formula, space group, theory, average volume per atom [Å3/atom]
triclinic BaLa₆O₂₀P₄, P1̄, HSE, 14.4
rhombohedral CdLi₂Te₂, R3m, r2SCAN+rVV10, 27.7
cubic ZnRu₂Ta, Fm3̄m, r²SCAN, 14.5
rhombohedral Th₃Sc₈Cs₃Se₁₆, R3̄m, GGA-PBEsol, 26.3
MgCdZnF6, P42nm, HSEsol, 12.2
orthorhombic HfCuKS₃, Cmcm, r2SCAN+rVV10, 20.8
Si9C9F, P-3m1, r2SCAN+rVV10, 10.5
K3CuTe2, R-3c, HSE, 41.4
monoclinic Sn₄CdLi₈Te₃S₁₀, C2, r²SCAN, 24.5
tetragonal BiAlPd₂, P4/nmm, r²SCAN, 19.1
tetragonal Al₄CuLiNaSi₂, I4mm, r²SCAN, 18.0
trigonal La₉Si₆O₂₆, P3, r²SCAN, 14.4
tetragonal Sn₂Y₄K₂S₁₁, P4/ncc, r2SCAN+rVV10, 27.2
monoclinic Si₂AsPCl₂, P2₁, PBE0, 26.9
orthorhombic Bi₂SrSe₄, Imma, r2SCAN+rVV10, 31.0
Sc6Hf4C8Te, P2/m, r²SCAN, 15.3